- CaTi4Sn3O12 (space group Pmmn): r2SCAN, harmonic r2SCAN wavenumber of the lowest Γ-point optical phonon (negative when imaginary) 49 1/cm, ω_max(Γ) (r2SCAN, no LO-TO splitting) 835 1/cm, ω_min at cell-doubling q-points (r2SCAN, negative if imaginary) 31 1/cm, frequency of the most unstable phonon mode from r2SCAN (negative, or 0 if all modes are stable) 0 1/cm, maximum phonon wavenumber at the r2SCAN level 855 1/cm, average phonon frequency (r2SCAN) 336 1/cm
- hexagonal perovskite Ba3LaRu2O9: harmonic phonons (r2SCAN, with PBEsol+U's Born charges) r2SCAN wavenumber of the lowest Γ-point optical phonon (negative when imaginary) -45 1/cm, ω_max(Γ) (r2SCAN, no LO-TO splitting) 778 1/cm, ω_min at cell-doubling q-points (r2SCAN, negative if imaginary) 3 1/cm, frequency of the most unstable phonon mode from r2SCAN (negative, or 0 if all modes are stable) -45 1/cm, maximum phonon wavenumber at the r2SCAN level 778 1/cm